Task: estimate the rev-vdW-DF2 result for an adsorbed 2-atom Fe cluster on hydroxylated monoclinic-phase HfO2(-111) carrying 2.3 terminal and 2.3 bridging OH per nm² (lowest-energy structure found, unreacted with the surface) (remark: the same calculation in r2SCAN+rVV10 missed its lab check; may include a change of the surface itself; a cluster changed between flat and heaped in this method).
Answer: binding energy per atom relative to isolated adatoms (positive = bound) 0.78 eV, energy required to detach a single atom from the cluster onto the bare surface as an isolated adatom 1.55 eV, per-atom energy with the bulk metal as zero 2.44 eV and cluster binding energy per atom with respect to atoms in vacuum (> 0 if bound) 2.59 eV